First-principles data

Q: What does HSE06 give for AlSiTe3 (P-31m, no. 162)?
A: The theoretical electronic band gap is 1.69 eV.

Q: What does r2SCAN give for the SmAu2Si2 (103) surface (I4/mmm, no. 139)?
A: The work function is 4.35 eV.

Task: estimate the r2SCAN result for ScZr2N3 (Immm, no. 71).
Answer: theoretical density 6.31 g/cm³, E_hull (compound itself excluded from the hull) 2 meV per atom, energy of cohesion 7.01 eV per atom and total density of states (TDOS) at E_F 0.26 per eV per atom

Q: What does r2SCAN give for the (110) surface of NdVO4 (P21/c) (remark: 4f levels left out)?
A: The VBM depth below vacuum is 7.38 eV.

Task: estimate the r2SCAN result for the CaCdBe(SO4)F4 (210) surface (Pmma, no. 51).
Answer: surface energy σ 0.55 J/m^2

Task: estimate the r2SCAN result for the TiCoGa5 (100) surface (P4/mmm, no. 123) (spin-paired calculation).
Answer: surface energy σ 1.15 J/m^2

Task: estimate the r2SCAN result for B2 MgTl.
Answer: total magnetic moment per atom 0.00 μ_B/atom

Task: estimate the r2SCAN result for HfNb11N20 (Pm, no. 6).
Answer: formation energy -1.09 eV per atom

Q: What does r2SCAN give for Ca2MnIr2 (Immm, no. 71)?
A: The maximum magnetic moment on an individual atom is 3.79 Bohr magnetons, the magnetization is 0.00 T, the absolute DOS spin polarization at E_F is 0.00 % and the magnetic energy difference ΔE = E_other − E_FM (lowest-energy other order) is -61 meV per magnetic atom.

Task: estimate the r2SCAN+rVV10 result for Zn2SnSiN4 (Pna2_1, no. 33).
Answer: shear modulus G 92 GPa and E-modulus 236 GPa

Q: What does r2SCANh give for Be15PtSe16 (C2/m, no. 12)?
A: The theoretical density is 3.95 g/cm³ and the E_hull (compound itself excluded from the hull) is 492 meV per atom.

Task: estimate the r2SCAN result for Ag7NiAl8Te15I (P1, no. 1).
Answer: total magnetic moment per atom 0.00 μ_B/atom

Task: estimate the r2SCAN result for CoCdGe (P4/nmm, no. 129).
Answer: shear modulus G 34 GPa and E-modulus 92 GPa

Q: What does HSE06 give for Be8BCl3F16 (P2)?
A: The theoretical E_g^dir is 6.42 eV.

Q: What does G0W0@r2SCAN (with r2SCAN's spin-orbit coupling added) give for Ca4MgTe3Se2 (Immm, no. 71)?
A: The theoretical lowest direct energy gap at the G0W0 level including spin–orbit interaction is 3.20 eV and the theoretical E_g,dir − E_g (G0W0+SOC) is 0.14 eV.

Task: estimate the r2SCAN result for Al3Cr4TiO12 (R-3).
Answer: total magnetic moment per atom 0.00 μ_B/atom